Simulation summary

At the Boltzmann equation in r2SCAN level, Be2PN3 [Cc, monoclinic] (temperature: 300) shows an average κL (r2SCAN, 300 K) of 137.0 W/(m·K), a κ_lat along the lowest-conductivity axis (T = 300 K, BTE, r²SCAN) of 119.97 W/(m·K), a ratio of largest to smallest principal lattice thermal conductivity at room temperature from the phonon Boltzmann equation at the r²SCAN level of 1.34 and a mean relative phonon linewidth at room temperature (BTE, r2SCAN) of 0.17 %.
At the r2SCANh level, Ba2TiTa2WO12 [P3] (remark: without LO-TO splitting) shows a highest-frequency Γ mode without LO–TO splitting of 841 cm-1.
According to a fit to the RPA's screening (on r2SCAN's bands), Cd8Te7Se [F-43m] has an inverse screening length of 1.13 Å⁻¹.
According to r2SCAN with independent particles and HSE06's gap, at 589 nm, Li8TaNb7O24 [R3, rhombohedral] has a birefringence at 589 nm (if below the direct band gap) of 0.097 and a real part of the refractive index at 589 nm (provided the direct gap exceeds the photon energy) of 2.20.
At the DFT (r2SCAN) level, CaIn2O4 [Fd-3m, cubic] shows a ΔHf of -2.25 eV/atom.
At the DFT (r2SCAN) level, CuAl6Ge2 [P-62m] shows a spectral width of the hyperbolic region of 0.00 eV, a chroma √(a*² + b*²) of 2, a lightness index L* of 88, an a* (CIE 1976 L*a*b*) of 0.00, a b* of -2 and a plasma energy (minimum over polarisation directions) of 6.12 eV.
At the an independent-particle absorption spectrum (r2SCAN, shifted to G0W0's gap) level, Sn23O44 [P2/m, monoclinic] (gap: G0W0, wavelength: 589, thickness: 500) shows a calculated energy of the absorption threshold above the fundamental gap of 1.91 eV, a refractive index n (λ = 589 nm) of 1.95 and a birefringence at a wavelength of 589 nm of 0.134.
At the r2SCAN+U level, BaSrMn2O6 [Fm-3m, cubic] shows a G of 124 GPa and a tensile modulus of 302 GPa.
According to Boltzmann equation in r2SCAN+U, Ca2CuNi2V3O12 [C2/c] (remark: without scattering by spins) has a κL,max/κL,min at room temperature from the r²SCAN+U phonon BTE of 1.30, a lowest directional κL at room temperature (r2SCAN+U, phonon BTE) of 1.79 W/(m·K) and a directionally averaged κL at room temperature (BTE, r2SCAN+U) of 1.99 W/(m·K).
According to hybrid DFT (HSE06), RbGaSi7P2 [Pm, monoclinic] has a calculated E_gap of 1.10 eV.
At the DFT (r2SCAN) level, K2BiIrO6 [Fm-3m, cubic] shows a G of 54 GPa and a tensile modulus of 137 GPa.
According to ensemble Monte Carlo (on r2SCAN's valleys corrected by HSE06), Li3Mg2ZnAs3 [I-4m2, tetragonal] (bands: hse06, direction: fastest, kelvin: 300, field: 100, length: 50) has a maximum electron drift velocity of 1.27 10⁷ cm/s, an electric field to reach 90% of the maximum electron drift velocity of 80 kV/cm, a relative decrease in electron velocity between the peak-velocity field and twice that field of 18 %, an electron drift velocity under an applied field of 100 kV/cm of 1.25 10⁷ cm/s, an average energy per electron in an electric field of 100 kV/cm of 0.191 eV and a mean electron velocity over the first 50 nm of travel (E = 100 kV/cm) of 1.26 10⁷ cm/s.
According to a thermal average over PBEsol's bands (fitted to HSE06's, with spin-orbit coupling), KRhTe2 [R-3m, rhombohedral] (carriers: electrons) has an electron conductivity effective mass (HSE06) of 0.276 m₀.
According to DFT-LDA, ScZr2Rh2PtIn3(131) surface [Amm2, orthorhombic] has a specific surface energy of 1.54 J m-2.
At the r2SCAN+rVV10 level, LuInS2 [R-3m, rhombohedral] shows a compression modulus of 51 GPa.
At the rev-vdW-DF2 level, sc As shows a ρ of 6.16 g/cc and a DOS at the Fermi level of 0.434 per eV per atom. As measured, As (phase not stated) has a density of 5.72 g/cm³ (293 K, one allotrope, not named).